Calculated properties

At the DFT (r2SCAN) level, Pd at the Σ3 (112)[1-10] symmetric tilt grain boundary in bcc Mo (substituting on the most compressed Mo site, one solute atom per 0.73 nm²) (remark: this method missed its lab check) shows a segregation energy ΔE_seg from a bulk Mo substitutional site (negative if bound) of -0.07 eV.
At the r2SCAN on HSE06 geometries level, ruthenium at an interstitial site in diamond cubic Si (charge 0, spin 1, about Td symmetry, nucleus: Si with 4 Si at 2.35 to 2.36 Å, 4.73 Å from the atom with the most spin, mean of 4 alike) (remark: the isotropic part lacks core polarization) shows an isotropic hyperfine constant a(²⁹Si) of 1.31 MHz and a silicon-29 dipolar hyperfine coupling constant (A∥ − A_iso)/2 of -0.14 MHz.